DFT results

When orthorhombic Hf2As (Pnnm) is calculated with DFT (r2SCAN), the mean Bader basin volume (Hf) is 17.6 Å³ and the mean Bader basin volume (As) is 23.5 Å³.